First-principles data

Ba2LaPdO6 [Fm-3m] by HSE06 hybrid DFT -> computed band gap 0.47 eV
SrBiTeO6 [P-31c] by HSE06 hybrid DFT -> computed band gap 0.97 eV